- AlCo₃Mn₂(100) slab (space group Cmmm), 7.9 Å thick film: MACE-MPA-0 (machine-learned potential) surface energy 2.06 J/m²